Computed values

| crystal | symmetry | case | functional | theoretical band gap [eV] |
|---|---|---|---|---|
| Ba2SeTe | Pmmn | (010) surface, 13.5 Å film | HSE06 | 2.41 |
| Pd2Cu2Sn | C2/m | (001) surface, 13.6 Å film | r2SCAN | 0.00 |
| ordered Cd0.8Zn0.2Se0.4Te0.6 | R3m | (11-20) facet, slab thickness = 4.4 Å | r2SCAN | 2.39 |
| ordered Hg0.5Zn0.5S0.25Te0.75 | P1 | - | HSE06 | 0.71 |
| Ga3 Pd1 Sc4 | P4/mmm | (110) facet, slab thickness = 11.7 Å | HSE12 | 0.00 |
| Al6 Co1 Ga2 | P-62m | (10-10) facet, slab thickness = 17.8 Å | r2SCAN | 0.00 |
| Cr8 Ru5 | R-3m | (10-11) facet, slab thickness = 3.9 Å | HSE06 | 0.00 |
| LaPd | P21/m | - | HSE06 | 0.00 |
| Pt5 Ta1 | C2/m | - | mBEEF | 0.00 |
| As1 Cu1 Ge1 S1 | R3m | (11-20) facet, slab thickness = 9.6 Å | HSE06 | 0.84 |
| Hf2 Ir6 Sc3 Zr1 | Cmmm | - | HSE06 | 0.00 |
| Co1 Rh1 Ti1 Zn1 | F-43m | (110) facet, slab thickness = 10.4 Å | r2SCAN | 0.00 |